Simulation summary

Al2Eu [Fd-3m] was studied in r²SCAN, where its formation energy equals -0.4 eV per atom.
Within r2SCAN+U, LiFeF4 [P-1] is found to have a theoretical minimum vertical gap between the valence and conduction bands of 2.79 eV.
Within HSE06, CrFO [Pmn2_1] is found to have a theoretical electronic band gap of 3.9 eV.
GdSiZn [I4_1md] was studied in r²SCAN, where its highest magnetic moment on any atom equals 7.17 μ_B, its spontaneous magnetization equals 0.00 T, its magnitude of the spin polarisation of the Fermi-level density of states equals 0.0 % and its magnetic energy difference ΔE = E_other − EFM (lowest-energy other order) equals -2 meV per magnetic atom.
BO4Ta [Pmmn] was studied in HSE06, where its magnetic moment per atom equals 0.0 Bohr magnetons per atom.
Within r2SCAN, on the structure from r2SCAN+rVV10, of the electrons alone, at long wavelengths, B2HgS4 [I-4] is found to have a n_r2SCAN of 2.663 and a birefringence Δn (r2SCAN) of 0.167.
Li3O5Tc [Cc] was studied in HSE06, where its theoretical electronic band gap equals 3.1 eV.
Within PET-OMat, harmonic (on a structure that the potential relaxed and DFT didn't), Ir2O9Sr3 [R-3m] is found to have a frequency of the softest zone-centre optic mode with a machine-learning interatomic potential (negative when imaginary) of -133 cm⁻¹, a highest zone-centre mode wavenumber from an ML force field neglecting LO/TO splitting of 737 cm⁻¹, a minimum phonon frequency over cell-doubling q-points with a machine-learned interatomic potential (negative values denote imaginary frequencies) of -122 cm⁻¹, an imaginary soft-mode frequency from an ML potential (most negative value, 0 if none) of -133 cm⁻¹ and an upper limit of the phonon spectrum predicted by an ML potential of 741 cm⁻¹.